Calculated properties

Formula	Case	Functional	Remark	log10[uptake rate on Pt(111) / uptake rate on SiO$_2$] at 150 °C	log10[uptake rate on Pt(111) / uptake rate on SiO$_2$] at 250 °C	log10[uptake rate on Pt(111) / uptake rate on SiO$_2$] at 350 °C
bare Pt(111) versus amorphous SiO2 with 4.1 OH per nm²	initial uptake of methoxo(methyl)bis(methylcyclopentadienyl)hafnium with no inhibitor, precursor at 10 Pa	transition-state theory on r²SCAN+rVV10 (no better than guessing on published processes)	this method missed its lab check on sticking probabilities; first steps on ideal surfaces, not a film's selectivity; one patch of a glass that a learned potential made; the reference surface relaxed to a lower form; the slab has a lower form; this approach missed its lab check on selectivity; uptake on Pt(111) may be too high	0.1	0.8	1.8